Zn2AlNO2 (Cmc21) was studied in PBEsol+D3(BJ), where its formation energy equals -1.63 eV/atom.
InCoPd2 (P4/mmm, No. 123) was studied in hybrid DFT (HSE06), where its formation energy equals -0.56 eV/atom.
Y3ScGa4 (Im-3m) was studied in hybrid DFT (HSE06), where its DOS near EF (about ±0.2 eV) equals 0.294 states/eV per atom.
Sc2MoO6 (I-42m) was studied in rMS-RPBEl, where its formation energy equals -2.66 eV/atom.